DFT results

1. amorphous InGaZnO4 generated with a cooling rate of 3 K/ps, In atom (neighbours O at 2.03, 2.19, 2.24, 2.26, 2.29 and 2.30 Å; nearest metal Zn at 3.21 Å; 2.68 Å from the defect) at interstitial H (charge +1; as a hydroxyl; nearest metals Ga at 2.5 Å, Ga at 2.6 Å, In at 2.6 Å, In at 2.7 Å and In at 2.7 Å): r2SCAN ΔSCF (remark: not checked against measurements; a learned potential made the glass; without the cell's charged background, about 0.2 eV higher per unit of positive charge) EB(In 3d) − ⟨EB(In 3d, defect-free film)⟩ 0.26 eV